We ran PBE+D3(BJ) on α-gallium nitride (-0.75% biaxial strain in the (0001) plane) and found that its hole effective mass m_h* harmonically averaged over directions is 0.417 mₑ, its E_strain is 1.767 meV/atom and its mean in-plane stress σ_∥ (positive = tensile) is -3.194 GPa. As measured, unstrained GaN (hexagonal, P63mc) has a hole mass of 0.6 m_e (298 K).

We ran GGA-PBE on ordered ZnSe0.5Te0.5 (space group Pm) (-2.25% biaxial strain in the (001) plane, other dimensions held) and found that its hole effective mass m_h* harmonically averaged over directions is 0.233 mₑ.

When ScYGaN3 (space group P3m1) is calculated with GGA-PBEsol, the hole effective mass m_h* harmonically averaged over directions is 0.625 mₑ, the G_Hill is 80.08 GPa, the aggregate Young's modulus Y (VRH) is 211.3 GPa, the elastic stiffness constant C11 is 347.1 GPa and the elastic stiffness constant C12 is 140.0 GPa.

When ordered CdS0.75Te0.25 (space group Cm) (at 4 GPa) is calculated with GGA-PBEsol (remark: doubtful: it relaxed to a cell whose proportions differ from the given one's by over 8%), the hole effective mass m_h* harmonically averaged over directions is 0.303 mₑ.

We ran GLLB-SC on lead zirconate (space group P4mm) and found that its hole effective mass m_h* harmonically averaged over directions is 0.706 mₑ.

When YSc2In2N5 (space group R-3m) (-0.8% biaxial strain in the (0001) plane) is calculated with GGA-PBEsol, the hole effective mass m_h* harmonically averaged over directions is 0.413 mₑ, the E_strain is 2.228 meV/atom and the mean in-plane stress σ_∥ (positive = tensile) is -3.449 GPa.

When WCrO6 (space group P2_1/m) (+1% biaxial strain in the (001) plane) is calculated with LDA, the hole effective mass m_h* harmonically averaged over directions is 1.760 mₑ.

We ran PBE+D3(BJ) on Mo3WS8 (space group Imm2) (+0.5% biaxial strain in the (010) plane) and found that its hole effective mass m_h* harmonically averaged over directions is 0.676 mₑ, its E_strain is 0.658 meV/atom and its mean in-plane stress σ_∥ (positive = tensile) is 1.414 GPa.